Mo2Ga2C [#194], at 300 K | r²SCAN (remark: metallic, and in good metals electrons carry most of the heat; the lattice part leaves out scattering by electrons, so may be too high) | Wiedemann–Franz electronic thermal conductivity at room temperature: 27 W m-1 K-1 | phonon thermal conductivity along the a axis: 9.3 W m-1 K-1 | lattice thermal conductivity along the b axis: 9.3 W m-1 K-1 | lattice thermal conductivity along [001]: 6.7 W m-1 K-1